Calculated properties

Crystal & Space group & Theory & Result \\
\hline
SrFe₂Se₄ & I4/m & r2SCAN+rVV10 & calculated bandgap energy 1.08 eV \\
NdVO₄ & I4₁/amd & r2SCAN & ρ_calc 4.94 g/cm3; energy above the convex hull of competing phases -252 meV per atom \\